Calculations on O at an interstitial site near the interface between the WS$_2$ monolayer and its amorphous HfO$_2$ overlayer (0.3 Å into the monolayer WS2 from interface 1, bonded to 3 Hf at charge +1, bonded to 3 Hf at charge -2) with r²SCAN+rVV10 (remark: one site in one model; shallow levels aren't counted; includes a wider rearrangement of the stack; the defect moves or rebonds away from this site; its depth differs with its charge) yield a stable defect charge at E$_F$ = E$_V$ of 1L-WS$_2$ of 0.00 e and a thermodynamically stable charge state q at E$_F$ = E$_c$ of monolayer WS$_2$ of -2 e.
With r2SCAN, we obtain for oxygen interstitial near the heterointerface of an amorphous HfO$_2$ film on amorphous InGaZnO$_4$ (4.5 Å from interface 2 in a-InGaZnO$_4$, bonded to 2 O for q = +2 and to 1 In + 2 Zn for q = -2) (remark: one site in one model; the glass itself may hold the carrier; the defect moves or rebonds away from this site; not converged with the cell's size; its depth differs with its charge; the same calculation in HSE06 missed its lab check) a thermodynamic transition level ε(0/-2) relative to the valence band maximum of amorphous InGaZnO$_4$ of 0.88 eV.
Calculations on an O atom (bonded to 1 Ga and 3 Zn; 2.82 Å from the defect) at an O vacancy (charge 0; the missing O was bonded to 2 Ga and 1 Zn; nearest metals Zn at 1.5 Å, Ga at 1.6 Å, Ga at 2.5 Å, Zn at 3.0 Å and Ga at 3.3 Å) in amorphous Ga-Zn oxide (Ga:Zn = 1:1) with HSE06 on r²SCAN geometries (remark: such values missed their lab check; a learned potential made the glass; the sign means little, as η is near 1) yield a ¹⁷O quadrupole coupling C_Q (eQV_zz/h) of 1.32 MHz.
Calculations on a single zinc adatom at the B-type step edge, with its triangular microfacet, on rhodium (111) with transition-state theory on r²SCAN+rVV10 with PBEsol's prefactor (remark: this method missed its lab check on barriers; the slab's magnetism may be an artefact; only a scale, as the barrier is under 3 kT) yield a terrace diffusion hop rate per path at 250 °C of 1.4e+11 s⁻¹ and a terrace diffusion hop rate per path at 400 °C of 2.5e+11 s⁻¹.
Calculations on Ga-V co-doped m-Hf$_{0.5}$Zr$_{0.5}$O$_2$ (P21/c), 9.38 cat% Ga and 9.38 cat% V (cell and ions relaxed to zero stress, single Hf$_{13}$Zr$_{13}$Ga$_3$V$_3$O$_{64}$ SQS cell) with r²SCAN+rVV10 (remark: not checked against measurements) yield a total energy relative to the ferroelectric orthorhombic phase (Pca21) of -33.6 meV per formula unit.
With rev-vdW-DF2, we obtain for I atom on Cp-precovered (1.9 nm⁻²) Co/Si-terminated CoSi(100) (surface cell area 1.56 nm²) a d(I_ads–Co_surf), shortest of 2.58 Å and a d(I_ads–Si_surf), shortest of 2.93 Å.
Calculations on a C atom (in a molecule with no bond to the surface; bonded to 2 O and C) of intact adsorbed tBuCOOH on α-cristobalite SiO2(101) with 2.4 OSiMe3 and 2.4 OH per nm² (coverage 0.61 per nm²) with HSE06 ΔSCF on r²SCAN+rVV10 geometries (remark: its lab check passed, but had no case like this; one of several forms of this termination; at best metastable, as a reacted form is lower) yield a BE(C 1s) relative to E$_{vac}$ of the surface prior to adsorption (single-line experimental calibration) of 293.97 eV.
Calculations on cyclopentadiene dehydrogenation (C5H6* → C5H5* + H*) on Al/Ru-terminated RuAl(110) with RPBE//rev-vdW-DF2 (remark: not checked against measurements) yield a reaction energy for separately adsorbed reactants and products of -0.23 eV.